Calculated properties

According to PBEsol, 24R-ZnS (R3m, #160) (-1% [0001] uniaxial strain) has a hole eff. mass (directional harmonic avg.) of 0.389 m_0, a total energy per atom referenced to zero strain of 0.807 meV/atom and a uniaxial stress σ (positive in tension) of -1.186 GPa. In the lab, unstrained ZnS (phase not stated) shows a hole mass of 0.57 m_e (weighted average). At the r2SCAN+rVV10 level, Al1 B1 N1 P1 (P3m1, #156) shows an E<sub>form</sub> of -0.40 eV atom⁻¹. At the r2SCAN level, a two-dimensional (2D) nanosheet of S3 Se3 Sn2 Zr1 shows an ionisation energy of 6.46 eV. At the HSE06@PBE level, Al1 Ga1 In2 O6 (P-6m2, #187) (at 2 GPa) shows a calculated E<sub>g</sub> of 3.80 eV.